At the transition-state theory on rev-vdW-DF2//r2SCAN+rVV10 level, the reaction [C4H10O3P]H* + HfCp(NMe2)3 → [C4H10O3P]Hf(C5H5)(NMe2)2* + HNMe2 (HfCp(NMe2)3 = (cyclopentadienyl)tris(dimethylamido)hafnium) at a full inhibitor layer of butylphosphonic acid (bound by BuPO3H2 + OH* → PC4H10O3* + H2O; 3.3 per nm²) on a-HfO₂ with an OH site density of 6.7 sites/nm² (1.19 nm² cell, gas at 10 Pa) (remark: not checked against measurements; from a constrained structure, not a true saddle; one patch of a glass that a learned potential made; the top may be a constrained point on the way into the layer; with estimated vibrations) shows a log10 of the net rate per site in s⁻¹, ignoring competing reactions (150 °C) of -2.9, a log10 of the net rate per site in s⁻¹, ignoring competing reactions (250 °C) of -3.7 and a log10 of the net rate per site in s⁻¹, ignoring competing reactions (350 °C) of -4.2.
According to transition-state theory on optB88-vdW//r2SCAN+rVV10, the reaction [CH3O]* + RuCp2 → C5H5* + [CH3O]Ru(C5H5)* (RuCp2 = bis(cyclopentadienyl)ruthenium) at a full inhibitor layer of trimethoxy(propyl)silane (bound by Si(nPr)(OMe)3 → SiC5H13O2* + CH3O*; 1.7 per nm²), less one molecule per cell, on clean TiN(100) (1.78 nm² cell, gas at 10 Pa) (remark: not checked against measurements; from a constrained structure, not a true saddle; the constraint may raise the top; with estimated vibrations) has a log10 of the net rate per site in s⁻¹, ignoring competing reactions (150 °C) of -30.9, a log10 of the net rate per site in s⁻¹, ignoring competing reactions (250 °C) of -24.9 and a log10 of the net rate per site in s⁻¹, ignoring competing reactions (350 °C) of -20.8.
At the transition-state theory on optB88-vdW//r2SCAN+rVV10 level, the reaction Hf(MeCp)2Me(OMe) → C14H19HfO* + H* (by C-H scission; Hf(MeCp)2Me(OMe) = methoxo(methyl)bis(methylcyclopentadienyl)hafnium) on clean Cu(111) (1.48 nm² cell, gas at 10 Pa) (remark: r2SCAN+rVV10 missed its lab check on sticking probabilities; assumes that the H is carried off) shows a log10 of the net rate per site in s⁻¹, ignoring competing reactions (150 °C) of -6.1, a log10 of the net rate per site in s⁻¹, ignoring competing reactions (250 °C) of -5.6, a log10 of the net rate per site in s⁻¹, ignoring competing reactions (350 °C) of -5.2 and a log10 of the net rate per site in s⁻¹, ignoring competing reactions (450 °C) of -4.9.
At the transition-state theory on HSE06-D3(BJ)//r2SCAN+rVV10 level, the reaction O-H* + MoCl5 → O-MoCl4* + HCl at a full inhibitor layer of trimethoxy(propyl)silane (bound by Si(nPr)(OMe)3 + H* → SiC5H13O2* + CH4O; 2.0 per nm²) on a-TiO₂ with an OH site density of 4.1 sites/nm² (1.46 nm² cell, gas at 10 Pa) (remark: not checked against measurements; from a constrained structure, not a true saddle; one patch of a glass that a learned potential made; the separated products may be too high; with estimated vibrations) shows a log10 of the net rate per site in s⁻¹, ignoring competing reactions (250 °C) of -2.0, a log10 of the net rate per site in s⁻¹, ignoring competing reactions (400 °C) of -1.9 and a log10 of the net rate per site in s⁻¹, ignoring competing reactions (550 °C) of -1.8.
At the transition-state theory on optB88-vdW//r2SCAN+rVV10 level, the reaction MoCl5 → MoCl4* + Cl* at a full inhibitor layer of butyl(dimethylamino)dimethylsilane (bound by SiMe2(nBu)(NMe2) + H* → SiC6H15* + C2H7N; 2.7 per nm²), less one molecule per cell, on a-Al₂O₃ with an OH site density of 7.2 sites/nm² (1.11 nm² cell, gas at 10 Pa) (remark: not checked against measurements; an unconfirmed saddle; one patch of a glass that a learned potential made; the product can fall back, so it assumes a further step that takes 1 s; the reference layer relaxed to a lower form; the slab has a lower form; with estimated vibrations) shows a log10 of the net rate per site in s⁻¹, ignoring competing reactions (250 °C) of -6.7, a log10 of the net rate per site in s⁻¹, ignoring competing reactions (400 °C) of -8.3 and a log10 of the net rate per site in s⁻¹, ignoring competing reactions (550 °C) of -9.3.
According to transition-state theory on rev-vdW-DF2//r2SCAN+rVV10, the reaction O-H* + Hf(MeCp)2Me(OMe) → O-Hf(MeCp)2Me* + MeOH (Hf(MeCp)2Me(OMe) = methoxo(methyl)bis(methylcyclopentadienyl)hafnium) at a full inhibitor layer of butylphosphonic acid (bound by BuPO3H2 + OH* → PC4H10O3* + H2O; 3.4 per nm²), less one molecule per cell, on a-SiO₂ with an OH site density of 4.1 sites/nm² (1.45 nm² cell, gas at 10 Pa) (remark: not checked against measurements; a spectator ligand has slipped on or left its metal; from a constrained structure, not a true saddle; one patch of a glass that a learned potential made; the separated products may be too high; the slab has a lower form; with estimated vibrations) has a log10 of the net rate per site in s⁻¹, ignoring competing reactions (150 °C) of -15.4, a log10 of the net rate per site in s⁻¹, ignoring competing reactions (250 °C) of -13.4 and a log10 of the net rate per site in s⁻¹, ignoring competing reactions (350 °C) of -12.0.
At the transition-state theory on r2SCAN+rVV10 level, the reaction SiH2(NEt2)2 → SiH(NEt2)2* + H* (SiH2(NEt2)2 = bis(diethylamino)silane) at a full inhibitor layer of (dimethylamino)trimethylsilane (bound by SiMe3(NMe2) → SiC5H14N* + ½ H2; 2.0 per nm²) on bare Mo(110) (1.54 nm² cell, gas at 10 Pa) (remark: not checked against measurements; from a constrained structure, not a true saddle; the inhibitors move aside, over an unknown barrier; the top may be a constrained point on the way into the layer; with estimated vibrations) shows a log10 of the net rate per site in s⁻¹, ignoring competing reactions (150 °C) of -4.1, a log10 of the net rate per site in s⁻¹, ignoring competing reactions (250 °C) of -3.9 and a log10 of the net rate per site in s⁻¹, ignoring competing reactions (350 °C) of -3.7.
At the transition-state theory on optB88-vdW//r2SCAN+rVV10 level, the reaction [C6H5S]* + MoO2Cl2 → Cl* + [C6H5S]MoO2Cl at a full inhibitor layer of benzenethiol (bound by PhSH + NH2* → C6H5S* + NH3; 3.4 per nm²) on NH₂/NH-terminated amorphous Si₃N₄ (4.3 NH₂/nm², 4.3 NH/nm²) (1.16 nm² cell, gas at 10 Pa) (remark: not checked against measurements; its edge-sharing tetrahedra may be unusually reactive; one patch of a glass that a learned potential made; the slab has a lower form; with estimated vibrations) shows a log10 of the net rate per site in s⁻¹, ignoring competing reactions (250 °C) of -10.3, a log10 of the net rate per site in s⁻¹, ignoring competing reactions (400 °C) of -8.3 and a log10 of the net rate per site in s⁻¹, ignoring competing reactions (550 °C) of -7.0.
At the transition-state theory on optB88-vdW//r2SCAN+rVV10 level, the reaction Ru(C6H6)(chd) → C12H13Ru* + H* (by C-H scission; Ru(C6H6)(chd) = (benzene)(1,3-cyclohexadiene)ruthenium) at a full inhibitor layer of bis(dimethylamino)dimethylsilane (bound by SiMe2(NMe2)2 → SiC6H17N2* + ½ H2; 1.9 per nm²), less one molecule per cell, on bare Ru(0001) (1.57 nm² cell, gas at 10 Pa) (remark: not checked against measurements; a higher saddle may lie on the way; assumes that the H is carried off; with estimated vibrations) shows a log10 of the net rate per site in s⁻¹, ignoring competing reactions (150 °C) of 4.2, a log10 of the net rate per site in s⁻¹, ignoring competing reactions (250 °C) of 4.2 and a log10 of the net rate per site in s⁻¹, ignoring competing reactions (350 °C) of 4.1.
According to transition-state theory on rev-vdW-DF2//r2SCAN+rVV10, the reaction O-[C5H13O2Si]* + Hf(NMe2)4 → O-Hf(NMe2)3* + [C5H13O2Si]NMe2 (Hf(NMe2)4 = tetrakis(dimethylamido)hafnium) at a full inhibitor layer of trimethoxy(propyl)silane (bound by Si(nPr)(OMe)3 + H* → SiC5H13O2* + CH4O; 1.6 per nm²) on a-Ta₂O₅ with an OH site density of 4.7 sites/nm² (1.27 nm² cell, gas at 10 Pa) (remark: not checked against measurements; an unconfirmed saddle; one patch of a glass that a learned potential made; other bonds change too; the separated products may be too high; the slab has a lower form; with estimated vibrations) has a log10 of the net rate per site in s⁻¹, ignoring competing reactions (150 °C) of -23.5, a log10 of the net rate per site in s⁻¹, ignoring competing reactions (250 °C) of -20.3 and a log10 of the net rate per site in s⁻¹, ignoring competing reactions (350 °C) of -18.1.
At the transition-state theory on rev-vdW-DF2//r2SCAN+rVV10 level, the reaction O-H* + MoOCl4 → O-MoOCl3* + HCl on amorphous WO₃ surface bearing 4.1 OH groups per square nanometer, a model of the native oxide on W metal (1.46 nm² cell, gas at 10 Pa) (remark: this method missed its lab check on sticking probabilities; a lower path may exist; one patch of a glass that a learned potential made; the saddle may be that of another motion) shows a log10 of the net rate per site in s⁻¹, ignoring competing reactions (150 °C) of 0.5, a log10 of the net rate per site in s⁻¹, ignoring competing reactions (250 °C) of 0.4, a log10 of the net rate per site in s⁻¹, ignoring competing reactions (350 °C) of 0.4 and a log10 of the net rate per site in s⁻¹, ignoring competing reactions (450 °C) of 0.4.
According to transition-state theory on r2SCAN+rVV10, the reaction Ru(cymene)(chd) → Ru(cymene)* + chd (Ru(cymene)(chd) = (1,3-cyclohexadiene)(p-cymene)ruthenium) on AlN(0001), with NH2 on three in four of the top Al atoms and NH3 on the rest (1.00 nm² cell, gas at 10 Pa) (remark: this method missed its lab check on sticking probabilities; a lower path may exist; an upper limit; crowded by its periodic images; from a constrained structure, not a true saddle; the polar slab has an unscreened field; with estimated vibrations) has a log10 of the net rate per site in s⁻¹, ignoring competing reactions (150 °C) of -27.4, a log10 of the net rate per site in s⁻¹, ignoring competing reactions (250 °C) of -22.5, a log10 of the net rate per site in s⁻¹, ignoring competing reactions (350 °C) of -19.2 and a log10 of the net rate per site in s⁻¹, ignoring competing reactions (450 °C) of -16.8.